Calculated properties

[HSE06 on r2SCAN+rVV10 geometries] antipolar orthorhombic (Pbca) HfO2 with Y on 12.5% of the cation sites, Si on 6.25% of the cation sites and compensating vacancies on 3.12% of the O sites, stress-free, one quasi-random Hf26Y4Si2O62 cell (remark: not checked against measurements; the polar phase is strongly distorted): HOMO energy relative to the polar Pca2_1 phase, anion-aligned = -0.10 eV, CBM relative to the polar Pca21 phase's CBM, anion-aligned = -0.03 eV
[r2SCAN+rVV10] initially clean m-HfO2(-111) after O → 2 Br exchange at 6.9 O sites per nm², surface unit cell of 1.31 nm² (remark: a rebuilt layer, which a real surface needn't reach): q_Br from Bader charge analysis, averaged over added Br with 1 Hf in the first coordination shell = -0.54 e, mean bonded Br-Hf interatomic distance, added Br attached to 1 Hf = 2.467 Å
[LAK on r2SCAN geometries] amorphous InGaZnO4 generated with a cooling rate of 270 K/ps, O atom (neighbours Ga at 1.82 Å (which has 3 O), Zn at 2.07 Å (4 O), Zn at 2.12 Å (5 O), In at 2.38 Å (6 O); 2.65 Å from the defect) at an O vacancy (charge +1; the missing O was bonded to 2 Ga and 1 Zn; nearest metals Ga at 1.8 Å, Ga at 2.0 Å, Zn at 2.5 Å, Zn at 3.1 Å and In at 3.3 Å) (remark: a learned potential made the glass; this form is never the stable one in HSE06): s-orbital spin population in the atom's PAW sphere = 0.005 electrons, spin-up minus spin-down p occupancy of the atom's PAW sphere = 0.082 electrons
[DD-r2SCAN] beta-Si3N4 [P63/m], Ge on Si's site, in its lowest form at each charge (remark: not checked against measurements): relaxation volume ΔV_rel of the 0 charge state = 4.0 Å³, dE_f/dε for biaxial strain in the (001) plane, tension positive, q = 0 = -102 meV/%, strain derivative of the defect formation energy for uniaxial stress along [100] (tensile strain positive), charge state 0, minimum over defect orientations = -33 meV/%, highest slope of formation energy vs. tensile strain among defect orientations, uniaxial stress along [100], charge 0 = -24 meV/%
[rev-vdW-DF2] bare Cu2O(111), ordered monolayer of the sulfonic acid C6H6O3S (R-SO3H → RSO3* + H*, R = phenyl, H* on a surface anion), 3.23 molecules per nm², 1 per cell (remark: this kind of calculation missed its lab check; such tilts were far too large; a non-stoichiometric surface may be more stable; includes a rearrangement of the surface): chain tilt angle from the surface normal = 36 degrees
[transition-state theory on rev-vdW-DF2//r2SCAN+rVV10] pristine Ru(0001), bis(ethylcyclopentadienyl)ruthenium adsorbed on a full inhibitor layer of trimethoxy(propyl)silane (bound by Si(nPr)(OMe)3 → SiC6H15O3* + ½ H2; 1.9 per nm²), 1.57 nm² slab cell, gas phase at 10 Pa (remark: not checked against measurements; with estimated vibrations): log10(θ) at adsorption-desorption equilibrium for the intact molecule, 250 °C, reactions ignored = -7.9
[CCSD(T)//PBE0-D3(BJ)] gas-phase reaction ZnCl2(OMe2) → ZnCl2 + Me2O (remark: not checked against measurements): ΔH_diss(298 K) of the bond = 78.0 kJ/mol
[r2SCAN+rVV10] 1,3-dimethylimidazol-2-ylidene adsorbed on amorphous SiO2 with 2.1 OSiMe3 and 2.1 OH per nm², coverage 0.69 per nm², reacted: C5H9N2 (with H from the surface, unbound) (remark: not checked against measurements; one small patch, and a learned potential made the glass; the surface is metastable, as it has a lower form; other products may be lower): energy of reactive adsorption from the gas phase, negative for exothermic adsorption = -1.65 eV
[r2SCAN+rVV10] otherwise clean AlN(10-10), reaction NH2* → NH* + H* (decomposition of an adsorbed fragment; the group's H moves to a surface N atom that is three or more bonds from its site, and its N atom bonds to a surface Al atom that is two bonds from its site) at two bonded surface atoms (Al-NH2 and N-H), 1.23 nm² cell: H-N bond length of the newly formed bond in the product = 1.02 Å, N-Al bond length of the newly formed bond in the product = 1.88 Å
[rev-vdW-DF2] adlayer of Cp on Si-terminated HfSi(210) (axes b < c < a), 1.07 nm² surface supercell (remark: not checked against measurements): adsorbate formation energy averaged over the layer, 0.9 nm⁻², with chemical potentials set by CH4(g) and H2(g) = 4.41 eV, adsorbate formation energy averaged over the layer, 1.9 nm⁻², with chemical potentials set by CH4(g) and H2(g) = 4.45 eV, adsorbate formation energy averaged over the layer, 2.8 nm⁻², with chemical potentials set by CH4(g) and H2(g) = 4.57 eV, adsorbate formation energy averaged over the layer, 3.7 nm⁻², with chemical potentials set by CH4(g) and H2(g) = 4.73 eV
[optB86b-vdW on r2SCAN geometries] Ta2N [P-31m], Ag on N's site, the lowest of the inequivalent sites (remark: not checked against measurements): Ag impurity formation energy, referenced to bulk Ag and N2 = 9.51 eV
[a collision-limit estimate on r2SCAN-D4//PBE0-D3(BJ) with Lindemann falloff] the gas-phase reaction Zn(iPr-amd)(C2H5) → Zn(C2H5) + iPr-amd, iPr-amd: N,N'-diisopropylacetamidinate (remark: not checked against measurements): common logarithm of an upper bound to k in s⁻¹ at 300 °C, N2 bath gas at 100 Pa = -10.7